Simulation summary

Calculations on fluorite cadmium(II) fluoride (at 9 GPa) with DFT (PBEsol) yield a conduction-band effective mass of 0.37 m0. Measurements on CdF2 (Fm-3m) at ambient pressure find an electron mass of 0.4 m_e.

With PBEsol0, we obtain for Rb2ICl [P4/mmm] (remark: doubtful: it includes the strain energy of another functional's geometry) an enthalpy of mixing ΔH_mix from the Fm-3m end members RbCl and RbI of 49.72 meV atom⁻¹.

Calculations on rock salt scandium antimonide [Fm-3m] with DFT (PBEsol) yield a G_H of 38.03 GPa, an E_VRH of 96.96 GPa, a C11 of 168.7 GPa, a C12 of 23.31 GPa, a C44 of 23.89 GPa and a largest normal-mode wavenumber at the simulation cell's Brillouin-zone center of 220.9 cm-1.

Calculations on 2H delafossite copper indium oxide with PET-MAD-S 1.6+D3(BJ) (machine-learned potential) yield a direction-averaged lattice contribution to the thermal conductivity at room temperature of 16.48 W/m-K, a κ_L perpendicular to c at room temperature of 14.63 W/m-K, a c-axis phonon thermal conductivity κ_ph at room temperature of 20.17 W/m-K and an average lattice thermal conductivity of the isotopically pure crystal at room temperature of 16.79 W/m-K.